Simulation summary

PET-OMAD-S (machine-learned potential) run on tetragonal ordered Cs0.5Rb0.5MgSb in P4mm finished: Hill shear modulus = 11.70 GPa, isotropic Young's modulus in the Voigt–Reuss–Hill (VRH) scheme = 29.27 GPa, C11 = 43.17 GPa, C12 = 8.47 GPa, C13 = 12.28 GPa, C33 = 26.77 GPa